| crystal | space group | case | theory | result |
|---|---|---|---|---|
| delta-tungsten mononitride | P$\bar{6}$m2 | - | DFT (PBEsol) | resistivity times mean free path, ρλ (in the basal plane) 5.407 10⁻¹⁶ Ω m²; resistivity times mean free path, ρλ (along c) 4.811 10⁻¹⁶ Ω m² |
| AlB2-type niobium diboride | P6/mmm | - | DFT (PBEsol) | resistivity times mean free path, ρλ (in the basal plane) 6.187 10⁻¹⁶ Ω m²; resistivity times mean free path, ρλ (along c) 5.822 10⁻¹⁶ Ω m² |
| beta-Sn | I41/amd | at 2 GPa | DFT (PBEsol) | resistivity times mean free path, ρλ (in the basal plane) 7.691 10⁻¹⁶ Ω m²; resistivity times mean free path, ρλ (along c) 8.965 10⁻¹⁶ Ω m² |
| Y2C | R-3m | -2% biaxial strain in the (0001) plane | DFT (PBEsol) | resistivity times mean free path, ρλ (in the basal plane) 13.77 10⁻¹⁶ Ω m²; resistivity times mean free path, ρλ (along c) 28.95 10⁻¹⁶ Ω m²; energy relative to the unstrained cell 10.69 meV/atom; mean in-plane stress, positive in tension -3.993 GPa |
| Al$_{2}$Cu | P$\bar{3}$m1 | - | DFT-LDA | resistivity times mean free path, ρλ (in the basal plane) 8.764 10⁻¹⁶ Ω m²; resistivity times mean free path, ρλ (along c) 12.70 10⁻¹⁶ Ω m² |
| AlB2-type yttrium diboride | P6/mmm | at 12 GPa | DFT (PBEsol) | resistivity times mean free path, ρλ (in the basal plane) 9.525 10⁻¹⁶ Ω m²; resistivity times mean free path, ρλ (along c) 13.93 10⁻¹⁶ Ω m² |
| bcc barium metal | - | ε_[111] = +2.4%, uniaxial | r2SCAN meta-GGA | resistivity times mean free path, ρλ (in the basal plane) 27.23 10⁻¹⁶ Ω m²; resistivity times mean free path, ρλ (along c) 24.93 10⁻¹⁶ Ω m²; energy relative to the unstrained cell 2.345 meV/atom; uniaxial stress, positive in tension 0.460 GPa |
| purple plague (AuAl$_{2}$) | Fm$\bar{3}$m | under biaxial strain of +2% in the (001) plane, other dimensions fixed | DFT (PBEsol) | resistivity times mean free path, ρλ (in the basal plane) 10.14 10⁻¹⁶ Ω m²; resistivity times mean free path, ρλ (along c) 10.85 10⁻¹⁶ Ω m²; energy relative to the unstrained cell 10.51 meV/atom; mean in-plane stress, positive in tension 4.461 GPa |
| AlCuTi$_{2}$ | P4/mmm | - | DFT (PBEsol) | resistivity times mean free path, ρλ (in the basal plane) 6.075 10⁻¹⁶ Ω m²; resistivity times mean free path, ρλ (along c) 14.12 10⁻¹⁶ Ω m² |
| Li | Im-3m | -1.5% biaxial strain in the (111) plane | r2SCAN meta-GGA | resistivity times mean free path, ρλ (in the basal plane) 9.485 10⁻¹⁶ Ω m²; resistivity times mean free path, ρλ (along c) 9.606 10⁻¹⁶ Ω m²; energy relative to the unstrained cell 0.669 meV/atom; mean in-plane stress, positive in tension -0.421 GPa |
| epsilon-titanium dihydride | - | - | RPBE | resistivity times mean free path, ρλ (in the basal plane) 15.95 10⁻¹⁶ Ω m²; resistivity times mean free path, ρλ (along c) 14.37 10⁻¹⁶ Ω m² |
| Ti2Cd | I4/mmm | - | r2SCAN meta-GGA | resistivity times mean free path, ρλ (in the basal plane) 16.05 10⁻¹⁶ Ω m²; resistivity times mean free path, ρλ (along c) 30.42 10⁻¹⁶ Ω m² |
| L10 titanium monoaluminide | - | (001) biaxial strain, ε = +3% | DFT (PBEsol) | resistivity times mean free path, ρλ (in the basal plane) 8.096 10⁻¹⁶ Ω m²; resistivity times mean free path, ρλ (along c) 10.88 10⁻¹⁶ Ω m²; energy relative to the unstrained cell 14.04 meV/atom; mean in-plane stress, positive in tension 4.245 GPa |
| body-centered tetragonal indium metal | - | at 1 GPa | DFT (PBE) | resistivity times mean free path, ρλ (in the basal plane) 7.106 10⁻¹⁶ Ω m²; resistivity times mean free path, ρλ (along c) 7.744 10⁻¹⁶ Ω m² |
| calcium subnitride (Ca$_{2}$N) | R$\bar{3}$m | (0001) biaxial strain, ε = -1.5% | DFT (PBEsol) | resistivity times mean free path, ρλ (in the basal plane) 21.66 10⁻¹⁶ Ω m²; resistivity times mean free path, ρλ (along c) 237.8 10⁻¹⁶ Ω m²; energy relative to the unstrained cell 4.434 meV/atom; mean in-plane stress, positive in tension -2.107 GPa |
| Al$_{3}$CuPt | P3m1 | - | DFT (PBEsol) | resistivity times mean free path, ρλ (in the basal plane) 14.88 10⁻¹⁶ Ω m²; resistivity times mean free path, ρλ (along c) 19.56 10⁻¹⁶ Ω m²; Poisson's ratio (Hill average) 0.266; longitudinal speed of sound in a polycrystal 5.654 km/s; transverse speed of sound in a polycrystal 3.191 km/s; elastic Debye temperature 425.4 K |
| N$_{2}$NbV | P$\bar{6}$m2 | with the lattice vectors of HfNbN$_{2}$ | r2SCAN meta-GGA | resistivity times mean free path, ρλ (in the basal plane) 23.93 10⁻¹⁶ Ω m²; resistivity times mean free path, ρλ (along c) 19.50 10⁻¹⁶ Ω m² |
| MoNbTa | I4mm | - | r2SCAN meta-GGA | resistivity times mean free path, ρλ (in the basal plane) 5.841 10⁻¹⁶ Ω m²; resistivity times mean free path, ρλ (along c) 10.36 10⁻¹⁶ Ω m² |
| AuCu3-type YIn3 | Pm-3m | +1% biaxial strain in the (001) plane | r2SCAN meta-GGA | resistivity times mean free path, ρλ (in the basal plane) 12.16 10⁻¹⁶ Ω m²; resistivity times mean free path, ρλ (along c) 10.45 10⁻¹⁶ Ω m²; energy relative to the unstrained cell 1.894 meV/atom; mean in-plane stress, positive in tension 1.167 GPa |
| CuGaTi$_{2}$ | P4/mmm | - | DFT (PBEsol) | resistivity times mean free path, ρλ (in the basal plane) 8.556 10⁻¹⁶ Ω m²; resistivity times mean free path, ρλ (along c) 20.23 10⁻¹⁶ Ω m²; Poisson's ratio (Hill average) 0.308; longitudinal speed of sound in a polycrystal 5.734 km/s; transverse speed of sound in a polycrystal 3.020 km/s; elastic Debye temperature 413.0 K |
| AgIn | P$\bar{6}$m2 | - | PBE+D3(BJ) | resistivity times mean free path, ρλ (in the basal plane) 11.05 10⁻¹⁶ Ω m²; resistivity times mean free path, ρλ (along c) 11.73 10⁻¹⁶ Ω m² |
| TiCd | P4/nmm | +1% biaxial strain in the (001) plane | DFT (PBEsol) | resistivity times mean free path, ρλ (in the basal plane) 13.55 10⁻¹⁶ Ω m²; resistivity times mean free path, ρλ (along c) 19.36 10⁻¹⁶ Ω m²; mean in-plane stress, positive in tension 1.516 GPa |
| alpha-tungsten monocarbide | - | under biaxial strain of +3% in the (0001) plane, other dimensions fixed | DFT (PBEsol) | resistivity times mean free path, ρλ (in the basal plane) 21.45 10⁻¹⁶ Ω m²; resistivity times mean free path, ρλ (along c) 33.23 10⁻¹⁶ Ω m²; energy relative to the unstrained cell 52.66 meV/atom; mean in-plane stress, positive in tension 25.31 GPa |
| alpha-zirconium | - | under biaxial strain of +2% in the (0001) plane, other dimensions fixed | r2SCAN meta-GGA | resistivity times mean free path, ρλ (in the basal plane) 16.50 10⁻¹⁶ Ω m²; resistivity times mean free path, ρλ (along c) 12.41 10⁻¹⁶ Ω m²; energy relative to the unstrained cell 12.30 meV/atom; mean in-plane stress, positive in tension 4.024 GPa |